Computed values

gaseous RuCl(CO)3⁺, singlet, cation of: tricarbonylchlororuthenium by ωB97X-D3(BJ) → zero-point energy 0.747 eV, lowest harmonic wavenumber 58 cm-1, highest harmonic wavenumber 2301 cm-1
gaseous BCl2(SMe)⁺, doublet, cation of: dichloro(methanethiolato)borane by ωB97X-D3(BJ) → zero-point energy 1.224 eV, lowest harmonic wavenumber 20 cm-1, highest harmonic wavenumber 3202 cm-1